Computed values

compound & case & functional & remark & result \\
\hline
gaseous GaH(OMe)2 & name: hydridodimethoxogallium & B2GP-PLYP-D3(BJ)//ωB97X-D3(BJ) & not checked against measurements & vertical ionization energy 10.19 eV; adiabatic ionization energy (the cation is rearranged) 8.82 eV; adiabatic electron affinity 0.30 eV; anion vertical detachment energy 1.47 eV \\
transition state for Al(CH$_{3}$)$_{3}$ + Si(OH)(OSiH$_{3}$)$_{3}$ → Al(CH$_{3}$)$_{2}$(OH) + Si(CH$_{3}$)(OSiH$_{3}$)$_{3}$ in the gas phase & singlet path; second reactant: a molecular model of a lone silanol; surface modeled: silica & ωB97X-D3(BJ) & - & Si-C distance (forming bond) 1.95 Å; Si-C Mayer bond order (forming bond) 0.99 \\
pristine monoclinic HfO$_{2}$(-111) & ligand transfer O* + BF3 → O-BF2* + F*, which hands F to a top Hf atom (originally bonded to 6 O), 1.31 nm² cell & r2SCAN+rVV10 & the saddle covers only a later part of the step & Bader charge of the reacting Hf atom at the transition state 2.77 e; Bader charge of the reacting O atom at the transition state -1.54 e; Bader charge of the reacting B atom at the transition state 2.49 e; Bader charge of the reacting F atom at the transition state -0.74 e \\
gas-phase reaction Mo(cyclo[CH2CHCHCHCHCHCH])(CO)2 + HOSiH2OSiH2OH → MoH(cyclo[CH2CHCHCHCHCHCH])(OSiH2OSiH2OH)(CO)2 & second reactant: a molecular model of a pair of neighbouring silanols; surface modeled: silica & r2SCAN-D4//ωB97X-D3(BJ) & not checked against measurements; a species has a lower, rearranged form & reaction enthalpy at 298 K -82.3 kJ/mol \\
aqueous-phase scission of the indium–oxygen bond in InF$_{2}$(H$_{2}$O)-OIn(OH)$_{2}$(H$_{2}$O) (a molecular model for In$_{2}$O$_{3}$) by HCl & 3 further explicit waters, etchant at 1 mol/L, its parts already together, a path on which the metal first binds the new group & LC-ωPBE-D3(BJ)/SMD//B3LYP-D4 & this method missed its lab check; the metal has fewer neighbors than in many solids, so may react far more easily than its film; the metal may hold too few waters; ωB97M-V's barriers on metals are below measured ones; forms with a further bridge, which can be much lower, were left out & Gibbs energy barrier at 25 °C (largest rise from the reactants or any minimum reached first) 49.8 kJ/mol; log10 of the Eyring rate per bond in s⁻¹ (25 °C, 1 mol/L of preassociated etchant) 4.1 \\
clean Ru(0001) & surface Ru atom (bonded to 9 Ru, and to N of the adsorbate; 0.1 Å above the adsorbate-free surface's top heavy atom) beside reacted SiH2(NEt2)2 (split into C8H20N2Si (on Ru) and 2 × H (on Ru)), coverage 0.63 per nm² & r2SCAN ΔSCF on r2SCAN+rVV10 geometries & its lab check passed, but had no case like this; other products may be lower & core-level Ru 3d5/2 binding energy (from the Fermi level, calibrated to one measured line) 279.80 eV; core-level Ru 3d5/2 binding-energy shift (relative to the substrate's own line) -0.19 eV; initial-state part of the Ru 3d5/2 shift (relative to the substrate's own line) -0.15 eV; final-state (screening) part of the Ru 3d5/2 shift (relative to the substrate's own line) -0.04 eV \\
(101) face of alpha-cristobalite SiO$_{2}$ carrying 4.9 hydroxyls per square nanometre as single silanols & surface O atom (bonded to H and Si, and to Hf of the adsorbate; level with the adsorbate-free surface's top heavy atom) beside the adsorbed product of the step Hf-O-H* + GaMe3 → Hf-O-GaMe2* + CH4 (earlier: HfCl4 binds at O-H and loses Cl as HCl, then H2O replaces the grafted group's Cl with OH, releasing HCl (three times)), coverage 0.61 per nm² & r2SCAN+rVV10 & the product may have lower forms & bond length O-H 0.97 Å; bond length O-Si 1.67 Å; bond length O-Hf (to the adsorbate) 2.29 Å \\
gas-phase reaction Al(CH3CH(CH3)O)(CH3)2 + Si(NH2)4 → Al(NHSi(NH2)3)(CH3CH(CH3)O)(CH3) + CH4 & second reactant: a molecular model of an amino group; surface modeled: silicon nitride & r2SCAN-D4//ωB97X-D3(BJ) & not checked against measurements; the new group bends back onto the metal, which a surface may not allow & reaction enthalpy at 298 K -161.6 kJ/mol \\